When VGaRu2 (space group P4/mmm) is calculated with MACE-MPA-0 (machine-learned potential) (remark: without LO-TO splitting), the highest Γ-point phonon frequency is 239 cm-1.
We ran GGA-PBEsol on Na2Pd3O4 (space group Immm) (+1% uniaxial strain along [001]) (remark: without LO-TO splitting) and found that its highest Γ-point phonon frequency is 567 cm-1.